Formula & Space group & System & Method & Remark & Defect formation energy [eV] \\
\hline
Rb2SnBr3Cl3 & Fmm2 & neutral Sn vacancy, 36-atom cell, from the pure elements & r2SCAN+rVV10 & doubtful: it includes the strain energy of another functional's geometry & 6.00 \\
InAl$_2$GaO$_6$ & R3 & neutral In vacancy, 40-atom cell, chemical potentials of the pure elements & PET-OMat-S (machine-learned potential) & - & 7.29 \\
Ti$_2$WMoSi$_4$ & Pmm2 & neutral Si vacancy (next to 1 Mo, 6 Si, 4 Ti and 1 W), 32-atom cell, chemical potentials of the pure elements & DFT (PBEsol) & - & 2.40 \\
CdZn$_4$O$_5$ & Cm & neutral O vacancy (site 4 of 5), 30-atom cell, chemical potentials of the pure elements & DFT (PBEsol) & doubtful: it includes the strain energy of another functional's geometry & 4.49 \\
titanium monosilicide (TiSi) & Cmmm & neutral Si-on-Ti antisite defect, 32-atom supercell, Ti-rich conditions & WC & doubtful: it includes the strain energy of another functional's geometry & 2.50 \\
cubic perovskite strontium titanium oxide & - & neutral Ti vacancy, 40-atom cell, chemical potentials of the pure elements & DFT (PBE) & - & 14.45 \\
YHfFe4 & F-43m & neutral Hf vacancy, 24-atom cell, from the pure elements & DFT (PBEsol) & - & 2.66 \\
K3P & P63/mmc & neutral K vacancy (9-fold site), 24-atom cell, K-rich & DFT (PBE) & doubtful: it includes the strain energy of another functional's geometry & 0.69 \\
W$_2$SSe$_3$ & P3m1 & neutral Se vacancy (site 1 of 3), 24-atom cell, chemical potentials of the pure elements & MACE-MPA-0+D3(BJ) (machine-learned potential) & - & 2.80 \\
Co7Al9 & Pm-3m & neutral Co vacancy (site 2 of 3), 32-atom cell, Co-rich & optB86b-vdW & doubtful: it includes the strain energy of another functional's geometry & 1.33 \\
TiTaSi$_4$ & Amm2 & neutral H interstitial defect, 30-atom cell, chemical potentials of the pure elements & PET-MAD-S 1.6 (machine-learned potential) & - & 1.36 \\
GaAl$_5$P$_6$ & Cm & neutral P vacancy (site 5 of 6), 36-atom cell, chemical potentials of the pure elements & DFT (PBE) & - & 3.97 \\
indium(III) phosphide (InP) & - & neutral In interstitial, 32-atom supercell, P-rich conditions & r2SCAN+D4 & doubtful: it includes the strain energy of another functional's geometry & 4.84 \\
BaIn4Si3 & P4/mmm & neutral Si vacancy (5-fold site), 32-atom cell, from the pure elements & DFT (LDA) & doubtful: it includes the strain energy of another functional's geometry & 0.19 \\
ScRuP & P-62m & neutral Sc vacancy, 27-atom cell, from the pure elements & DFT (PBE) & doubtful: it includes the strain energy of another functional's geometry & 3.32 \\
Ge$_2$SiN$_4$ & Imma & neutral Ge vacancy (4-fold site), 28-atom cell, chemical potentials of the pure elements & PET-OMat-S (machine-learned potential) & doubtful: the cell, or its vacuum, may be too small for this result & 7.01 \\
Sc3AlN4 & I4/mmm & neutral N interstitial, 32-atom cell, from the pure elements & MACE-MPA-0 (machine-learned potential) & - & 2.49 \\
carbon (C) & Fd$\bar{3}$m & neutral Li interstitial defect, 32-atom cell, chemical potentials of the pure elements & PET-OMat-S (machine-learned potential) & - & 4.28 \\
W$_3$MoSe$_8$ & P$\bar{6}$m2 & neutral Se vacancy (site 2 of 4), 36-atom cell, chemical potentials of the pure elements & PBE+D3(BJ) & - & 3.18 \\
aluminium nitride (AlN) & - & neutral Li interstitial defect, 48-atom cell, chemical potentials of the pure elements & SevenNet-l3i5+D3(BJ) (machine-learned potential) & - & 1.35 \\
Li2PdIn & F-43m & neutral Li-on-Pd antisite, 32-atom cell, from the pure elements & PET-MAD-S 1.6 (machine-learned potential) & - & 1.03 \\
InGa$_4$AlAs$_6$ & P3m1 & neutral As interstitial, 36-atom cell, chemical potentials of the pure elements & PET-OMat-S (machine-learned potential) & - & 2.44 \\
Ti4CN3 & Cmmm & neutral C-on-N antisite (site 1 of 2), 32-atom cell, from the pure elements & SevenNet-l3i5 (machine-learned potential) & - & 1.69 \\
Ge$_3$Sn$_2$SiN$_8$ & R$\bar{3}$m & neutral N vacancy (next to 2 Ge, 1 Si and 1 Sn), 28-atom cell, chemical potentials of the pure elements & PBEsol+D3(BJ) & doubtful: it includes the strain energy of another functional's geometry & 2.15 \\